DFT results

At the HSE06 level, a Ni3Si(100) slab (I4/mmm) (7.0 Å thick) shows a mean density of states in a window of roughly ±0.2 eV centred on EF of 0.528 states/eV per atom. According to PBEsol, Sn substituting for Sb in Ga4GeSb2Te (I-42m) (1 in 10) (remark: doubtful) has a substitution energy of 0.6 eV. According to PBEsol, In3Ga4P4As3 (R3m) (remark: doubtful: it relaxed to a cell whose proportions differ from the given one's by over 8%) has a calculated electronic gap between occupied and empty levels of 0.086 eV. At the LDA level, Ge_Bi in ZnBi2O4 (C2/m) (1/8 substitution) shows a net μ_spin per cell of 1 μ_B and a largest local spin magnetic moment μ_spin of 0.573 μ_B. At the LDA level, Sr2Pd2Ga (Immm) shows a V/N of 23 Å³/atom. At the PBEsol level, Ni_Ge in MnCo2Ge (Fm-3m) (1/8 substitution) shows a mean density of states in a window of roughly ±0.4 eV centred on EF of 0.617 states/eV per atom, a spin polarization around the Fermi energy of 36.77 %, a net μ_spin per cell of 37.57 μ_B and a largest local spin magnetic moment μ_spin of 2.881 μ_B. At the N12 level, Sb_Zn (site 1 of 8) in Zn2STe (P3m1) (1/24 substitution) (remark: doubtful: the moment doesn't fit the electron count, so bands are partly filled on this k-mesh) shows a calculated width of the largest electronic gap close to EF of 0.602 eV and a calculated electronic gap between occupied and empty levels of 0.000 eV. Measurements on undoped ZnS0.5Te0.5 (alloy) find a band gap of 2.36 eV. At the r2SCAN level, SnC (R-3m) shows a formation energy per atom of 0.8 eV/atom. At the PBEsol+DMFT level, the (100) surface of PtNi2 (C2/m) (3.9 Å film) shows a long-time d-shell moment in the paramagnet (maximum over sites) of 0.830 μ_B, a maximum equal-time d-shell moment of 1.070 μ_B and a quasiparticle mass enhancement of 2.743. According to MS-PBEl, MgMn2O4 (Fddd) has a largest local spin magnetic moment μ_spin of 3.635 μ_B. At the HSE06 level, Sr2ZrMnO6 (Fm-3m) (remark: not the ground state) shows a formation energy per atom of -2.9 eV/atom. At the r²SCAN+SOC level, the (100) surface of ZrTa2WC4 (I-4m2) (8.9 Å film) shows a workfunction of 3.4 eV. According to r²SCAN+D3(BJ), an orthorhombic CaVO3(100) slab (8.0 Å thick) has a calculated electronic band gap of 0.0 eV. According to PBEsol, a CdHg4Te5(100) slab (Imm2) (9.2 Å thick) (remark: doubtful: the cells may differ in a second way, such as a distortion that only some of them made, so their differences needn't come from the stated change) has an ionization potential of 4.9 eV. At the mBJ level, Ca2PdH4 (I4/mmm) shows a calculated width of the largest electronic gap close to EF of 0.665 eV and a calculated electronic gap between occupied and empty levels of 0.665 eV. At the vdW-DF3-opt1 level, the (010) surface of Cs2SnZn2Te4 (C2/m) (4.5 Å film) shows a calculated direct gap Eg,dir of 1.331 eV. According to r2SCAN, Ti_Sc (14-fold site) in Mg4Sc3Ag (P4/mmm) (1/12 substitution) (remark: doubtful: the cells may be in different spin or electronic states, so their differences needn't come from the stated change) has an a-axis length of 3.445 angstrom, a unit-cell parameter c of 14.64 angstrom, a mean distance between the dopant and its 14 nearest neighbours of 3.250 angstrom and a per-atom volume change ΔV/V0 of -0.947 %. According to PBEsol, Cr_Mn in Mn (Fm-3m) (1/27 substitution) has a substitution energy of 0.3 eV. At the r2SCAN level, a TiNi2Al5(100) slab (I4/mmm) (3.9 Å thick) shows a mean density of states in a window of roughly ±0.2 eV centred on EF of 0.794 states/eV per atom. At the HSE06 level, Ta4Pt4SiGe3 (Pm) shows a formation energy per atom of -0.6 eV/atom. According to r2SCAN, a LaYGa2(110) slab (P4/mmm) (5.1 Å thick) has a specific surface energy of 1.0 J/m². According to PBEsol, neutral V_Co (site 3 of 3) in CrCo7 (P-6m2) (24-atom host supercell) (remark: doubtful) has a mean density of states in a window of roughly ±0.4 eV centred on EF of 1.119 states/eV per atom, a spin polarization around the Fermi energy of -30.77 %, a net μ_spin per cell of 19.48 μ_B and a largest local spin magnetic moment μ_spin of 1.707 μ_B. At the r²SCAN+D3(BJ) level, a Ba2Pt3(110) slab (Cmce) (7.3 Å thick) shows a mean density of states in a window of roughly ±0.2 eV centred on EF of 0.470 states/eV per atom. At the r2SCAN level, the (001) surface of TiTaO4 (P2/c) (10.0 Å film) shows an ionization potential of 3.8 eV.